DFT results

Calculations on the band of the rock of NH2 bonded to Hf and N (mixed with the twist of NH2 bonded to Hf and N; one mode per cell) at the reacting site after the step O-HfCl3* + N2H4 → O-HfCl2(NHNH2)* + HCl (earlier: HfCl4 binds at O-H and loses Cl as HCl) on low-cristobalite SiO2(101) (single-silanol coverage: 4.9 nm⁻²) (slab model with a cell area of 1.6 nm²) with r²SCAN+rVV10 (remark: not checked against measurements; the product may have lower forms) yield an infrared intensity (per cell, field normal to the surface) of 5.2 km/mol.